{"formula": "MgHg2(1 0 1)", "sg": "I4/mmm, tetragonal", "case": "film thickness 10.5 Å", "xc": "GGA-PBE", "remark": "doubtful", "density of states within about 0.2 eV of the Fermi level [states/eV per atom]": 0.365}